First-principles data

transition-state theory on rev-vdW-DF2//r2SCAN+rVV10 run on amorphous HfO₂ with 6.7 × 10¹⁴ F atoms/cm², reaction Ru(EtCp)2 → Ru(EtCp)* + EtCp* (Ru(EtCp)2 = bis(ethylcyclopentadienyl)ruthenium) at a full inhibitor layer of aniline (bound by aniline → aniline*; 3.3 per nm²), at a gas pressure of 10 Pa, in a 1.19 nm² simulation cell (remark: not checked against measurements; from a constrained structure, not a true saddle; one patch of a glass that a learned potential made; the final products' energy is unknown; the slab has a lower form; with estimated vibrations) finished: log10 of the site-normalised net rate (s⁻¹) at 150 °C, parallel reactions not considered = -47.9, log10 of the site-normalised net rate (s⁻¹) at 250 °C, parallel reactions not considered = -39.0, log10 of the site-normalised net rate (s⁻¹) at 350 °C, parallel reactions not considered = -32.9
transition-state theory on optB88-vdW//r2SCAN+rVV10 run on clean Ru(0001), reaction HfCl4 → HfCl3* + Cl* at a full inhibitor layer of (dimethylamino)dimethyl(octyl)silane (bound by SiMe2(nOct)(NMe2) → SiC12H28N* + ½ H2; 1.9 per nm²), less one molecule per cell,, at a gas pressure of 10 Pa, in a 1.57 nm² simulation cell (remark: not checked against measurements; from a constrained structure, not a true saddle; the inhibitors move aside, over an unknown barrier; the rate leaves out the wait in a deeper state, so may be far too fast; the reference layer relaxed to a lower form; the top may be a constrained point on the way into the layer; with estimated vibrations) finished: log10 of the site-normalised net rate (s⁻¹) at 150 °C, parallel reactions not considered = 4.2, log10 of the site-normalised net rate (s⁻¹) at 250 °C, parallel reactions not considered = 4.1, log10 of the site-normalised net rate (s⁻¹) at 350 °C, parallel reactions not considered = 3.9
transition-state theory on rev-vdW-DF2//r2SCAN+rVV10 run on clean TiN (100) facet, reaction [C4H7O2]* + Ru(EtCp)2 → EtCp* + [C4H7O2]Ru(EtCp)* (Ru(EtCp)2 = bis(ethylcyclopentadienyl)ruthenium) at a full inhibitor layer of butanoic acid (bound by nPrCOOH → C4H7O2* + ½ H2; 5.6 per nm²), less one molecule per cell,, at a gas pressure of 10 Pa, in a 1.78 nm² simulation cell (remark: not checked against measurements; a lower path may exist; from a constrained structure, not a true saddle; the final products' energy is unknown; with estimated vibrations) finished: log10 of the site-normalised net rate (s⁻¹) at 150 °C, parallel reactions not considered = -64.0, log10 of the site-normalised net rate (s⁻¹) at 250 °C, parallel reactions not considered = -52.0, log10 of the site-normalised net rate (s⁻¹) at 350 °C, parallel reactions not considered = -43.7
transition-state theory on rev-vdW-DF2//r2SCAN+rVV10 run on clean Mo(110), reaction CHO2* + H2 → HCOOH + H* at a full inhibitor layer of HCOOH (bound by HCOOH → CHO2* + ½ H2; 7.2 per nm²), at a gas pressure of 10 Pa, in a 1.54 nm² simulation cell (remark: r2SCAN+rVV10 missed its lab check on layers' densities and losses; a lower path may exist; the saddle may be that of another motion) finished: log10 of the site-normalised net rate (s⁻¹) at 150 °C, parallel reactions not considered = -15.2, log10 of the site-normalised net rate (s⁻¹) at 250 °C, parallel reactions not considered = -11.7, log10 of the site-normalised net rate (s⁻¹) at 350 °C, parallel reactions not considered = -9.3, log10 of the site-normalised net rate (s⁻¹) at 450 °C, parallel reactions not considered = -7.6
transition-state theory on ωB97M-V//r2SCAN+rVV10 run on methylated amorphous SiO₂ with 2.8 Si-CH₃/nm² and 1.4 OH/nm² (model of SiOCH), reaction O-H* + AlHMe2 → O-AlMe2* + H2 (AlHMe2 = hydridodimethylaluminium) at a full inhibitor layer of (dimethylamino)trimethylsilane (bound by SiMe3(NMe2) + H* → SiC3H9* + C2H7N; 0.7 per nm²), at a gas pressure of 10 Pa, in a 1.45 nm² simulation cell (remark: not checked against measurements; one patch of a glass that a learned potential made; the slab may have a lower form; with estimated vibrations) finished: log10 of the site-normalised net rate (s⁻¹) at 150 °C, parallel reactions not considered = -7.1, log10 of the site-normalised net rate (s⁻¹) at 250 °C, parallel reactions not considered = -6.0, log10 of the site-normalised net rate (s⁻¹) at 350 °C, parallel reactions not considered = -5.3
transition-state theory on r2SCAN+rVV10 run on clean W(110), reaction [C4H9S]* + Ta(NtBu)(NMe2)3 → NMe2* + [C4H9S]Ta(NtBu)(NMe2)2 (Ta(NtBu)(NMe2)3 = (tert-butylimido)tris(dimethylamido)tantalum) at a full inhibitor layer of butanethiol (bound by BuSH → C4H9S* + ½ H2; 6.1 per nm²), at a gas pressure of 10 Pa, in a 1.48 nm² simulation cell (remark: not checked against measurements; an inhibitor lifts off the surface, over an unknown barrier; from a constrained structure, not a true saddle; the final products' energy is unknown; with estimated vibrations) finished: log10 of the site-normalised net rate (s⁻¹) at 150 °C, parallel reactions not considered = -112.9, log10 of the site-normalised net rate (s⁻¹) at 250 °C, parallel reactions not considered = -92.7, log10 of the site-normalised net rate (s⁻¹) at 350 °C, parallel reactions not considered = -78.9
transition-state theory on rev-vdW-DF2//r2SCAN+rVV10 run on clean Cu(111), reaction [C2H4S2]H* + Ru(EtCp)2 → [C2H4S2]Ru(EtCp)* + EtCpH (Ru(EtCp)2 = bis(ethylcyclopentadienyl)ruthenium) at a full inhibitor layer of 1,2-ethanedithiol (bound by ethanedithiol → C2H5S2* + ½ H2; 6.1 per nm²), less one molecule per cell,, at a gas pressure of 10 Pa, in a 1.48 nm² simulation cell (remark: not checked against measurements; a higher saddle may lie on the way; an unconfirmed saddle; the product can fall back, so it assumes a further step that takes 1 s; the reference layer relaxed to a lower form; with estimated vibrations) finished: log10 of the site-normalised net rate (s⁻¹) at 150 °C, parallel reactions not considered = -7.2, log10 of the site-normalised net rate (s⁻¹) at 250 °C, parallel reactions not considered = -8.2, log10 of the site-normalised net rate (s⁻¹) at 350 °C, parallel reactions not considered = -8.3
transition-state theory on r2SCAN+rVV10 run on amorphous Al₂O₃ with 7.2 OH/nm², reaction O-H* + Hf(NMe2)4 → O-Hf(NMe2)3* + HNMe2 (Hf(NMe2)4 = tetrakis(dimethylamido)hafnium) at a full inhibitor layer of bis(dimethylamino)dimethylsilane (bound by SiMe2(NMe2)2 + H* → SiC4H12N* + C2H7N; 1.8 per nm²), at a gas pressure of 10 Pa, in a 1.11 nm² simulation cell (remark: not checked against measurements; from a constrained structure, not a true saddle; one patch of a glass that a learned potential made; the slab has a lower form; the top may be a constrained point on the way into the layer; with estimated vibrations) finished: log10 of the site-normalised net rate (s⁻¹) at 150 °C, parallel reactions not considered = -4.9, log10 of the site-normalised net rate (s⁻¹) at 250 °C, parallel reactions not considered = -5.3, log10 of the site-normalised net rate (s⁻¹) at 350 °C, parallel reactions not considered = -5.6
transition-state theory on HSE06-D3(BJ)//r2SCAN+rVV10 run on wurtzite CoO(0001) with 5.7 bridging OH per nm² (a model of cobalt's native oxide), reaction O-H* + Ru(tmm)(CO)3 → O-Ru(CO)3(tmm·H)* (Ru(tmm)(CO)3 = tricarbonyl(trimethylenemethane)ruthenium) at a full inhibitor layer of 3-hexyne (bound by hexyne + H* → C6H11*; 2.8 per nm²), 1.40 nm² cell, gas at 10 Pa (remark: not checked against measurements; from a constrained structure, not a true saddle; the final products' energy is unknown; with estimated vibrations) finished: log10 of the site-normalised net rate (s⁻¹) at 150 °C, parallel reactions not considered = -41.7, log10 of the site-normalised net rate (s⁻¹) at 250 °C, parallel reactions not considered = -33.9, log10 of the site-normalised net rate (s⁻¹) at 350 °C, parallel reactions not considered = -28.5